ferroelectric Pca2_1 Hf₀.₅Zr₀.₅O₂(001) film sandwiched between W(110) electrodes under short-circuit conditions, 8 cation planes thick, ordered alloy, bcc W strained to fit the film, abrupt single-domain model, polarization counted from cubic fluorite, with 1/2 N added for each outermost cation at its top interface, polarized toward the top interface, at the interface that the polarization points toward
functional: r2SCAN+rVV10
remark: not checked against measurements
largest outward offset of the film's O from its terminal cation layer: 1.03 angstrom